First-principles data

When MgZnO2 in space group Pmc2₁ doped to 2.6×10²¹ cm⁻³ with Ce on the Zn sublattice (12.5% of sites) (neutral dopants arranged periodically in an ordered alloy, fixed undoped r2SCAN cell, without spin-orbit interaction) is calculated with r²SCAN (remark: not checked against measurements; dopant states pin the Fermi level, so the carrier count is an estimate), the magnetic moment per dopant is 1.15 μB, the magnetic moment on Ce is 0.94 μB and the magnetic moment on Ce's neighbors is -0.04 μB. We ran LAK on r2SCAN+rVV10 geometries on Nb_Hf-doped HfS2 (P-3m1) at 4.17% site fraction, 6.2×10²⁰ Nb/cm³ (bulk layered crystal, periodic array of neutral dopants, at the undoped r2SCAN+rVV10 lattice, site symmetry 2/m, no spin-orbit coupling) (remark: not checked against measurements; another form is close in energy, and other methods may prefer it) and found that its magnetic moment per dopant is 1 μB, its magnetic moment on Nb is 0.65 μB and its magnetic moment on Nb's neighbors is 0.02 μB. When Ti-doped InGaZnO4 (R3m, 25% of Zn sites substituted, 3.1×10²¹ cm⁻³) (crystalline, Ga and Zn in distinct layers, ordered neutral dopants, lattice constants fixed at pristine r2SCAN values, dopant site symmetry m, SOC neglected) is calculated with LAK on r2SCAN geometries (remark: not checked against measurements; another form is close in energy, and other methods may prefer it), the magnetic moment per dopant is 1.01 μB, the magnetic moment on Ti is 0.88 μB and the magnetic moment on Ti's neighbors is -0.01 μB. When crystalline AlSb (F-43m) containing 6.25 Sn_Al impurities per hundred Al sites (1.1×10²¹ cm⁻³) (periodic doping, neutral charge state, lattice vectors held at pristine r2SCAN+rVV10 values, SOC off) is calculated with LAK on r2SCAN geometries (remark: not checked against measurements; its carriers are neither clearly free nor bound), the magnetic moment per dopant is 0.76 μB, the magnetic moment on Sn is 0.08 μB and the magnetic moment on Sn's neighbors is 0.27 μB.